When fcc Cu Σ11 (332)[1-10] symmetric tilt grain boundary containing O solute (1 solute atom per 1.20 nm²) is calculated with r²SCAN (remark: this method missed its lab check), the min E_seg vs. interstitial solute in bulk Cu (E_seg < 0: segregation favored) is -1.00 eV.